Formula & Symmetry & System & Functional & Result \\
\hline
Cr3AlB4 & Pmmm & (001) surface & r2SCAN & E$_{ads}$(H) from r2SCAN -0.466 eV \\
AgMnPO4 & P-1 & - & r²SCAN+U & K$_0$ 87 GPa \\
KLiTiO3 & C2/c & - & r2SCAN & E$_{form}$ -2.76 eV atom⁻¹ \\
Na$_2$Pb$_3$S$_4$ & #12 & - & HSE06 & calculated direct gap E$_g$^dir 2.13 eV; calculated band gap including spin-orbit coupling 1.78 eV \\
alpha-YSF & P4/nmm & (001) surface & r2SCAN & IP 6.93 eV \\
NdVGe$_3$ (21$\bar{3}$0) surface & #194 & - & PBEsol & specific surface energy 1.20 J m-2 \\
TaRhSn & #216 & - & r²SCAN+rVV10 & shear modulus 78 GPa; Young modulus 205 GPa \\
PuTe$_3$ & #63 & - & r²SCAN+rVV10 & exfoliation energy 22.8 meV Å⁻² \\
PmAg$_3$Te$_3$ & #148 & - & r²SCAN+rVV10 & D$_{calc}$ 7.28 g/cm^3; energy above the convex hull of competing phases 8 meV/atom \\
Cs$_4$MgBr$_6$ & #167 & - & DD-RSH-CAM with spin-orbit coupling & calculated E$_{gap}$ 6.96 eV \\
Ag3CdIn & P21/m & (10-3) surface & r2SCAN & OH adsorption energy using the regularized-restored SCAN (r²SCAN) functional 0.16 eV; OOH adsorption energy using the regularized-restored SCAN (r²SCAN) functional 3.65 eV; adsorption energy of OH relative to that of OOH at the r²SCAN level -3.49 eV \\
monoclinic zinc tungstate (010) surface & - & - & r²SCAN+rVV10 & electron affinity χ from a semilocal functional 3.98 eV; semilocal ionisation potential IP = E$_{vac}$ − E$_V$ 7.36 eV \\